First-principles data

rev-vdW-DF2 run on atomic H adsorbed on Al/Ni-terminated NiAl(110) precovered with 12.8 Al per nm², 0.94 nm² cell finished: shortest bond from adsorbate H to surface Al = 1.74 Å